Computed values

Compound & Space group & Case & Functional & Remark & Ionization potential [eV] & measured \\
\hline
NaAgCo2O4 (010) & C2/m & 5.7 Å thin film & DFT (r2SCAN) & - & 3.93 & - \\
4H-germanium (0001) & - & H-passivated thin film, t = 13.3 Å & DFT-PBE & - & 4.40 & - \\
tin monoxide & Pnma & 2D sheet, 1-layer & DFT (LDA) & - & 5.64 & SnO (P4/nmm): ionisation energy = 4.65 eV (film, p-type, measured in air, photoelectron spectroscopy in air) \\
InGaS2 & R3m & sheet, 4 layers & PBE+D3(BJ) & doubtful & 5.18 & - \\
InGa4AlN6 & Cm & (010) surface, 14.7 Å film & PBE0@PBE & - & 7.18 & - \\
wurtzite aluminum antimonide (10-10) & - & 3.8 Å thin film & HSE06@PBE & - & 5.58 & AlSb (phase not stated): ionisation energy = 5.22 eV (photothreshold) \\
Ga2CO (11-20) & R3m & 8.2 Å thin film & DFT (r2SCAN) & - & 4.91 & - \\
ordered PbSe0.6Te0.4 (100) & C2/m & 12.9 Å thin film & revPBE & - & 4.36 & - \\
BaAgAs & P63/mmc & (11-20) surface, 4.6 Å film & WC & - & 3.17 & - \\
ordered Sb2Se2.5S0.5 & - & 2D sheet & DFT-PBE & - & 5.43 & - \\
WMoS3Se & Cm & 2D sheet, 1-layer & PBE+rVV10L & doubtful & 5.89 & - \\
SnGeSi (100) & Imm2 & H-passivated thin film, t = 6.2 Å & DFT-PBE & - & 4.62 & - \\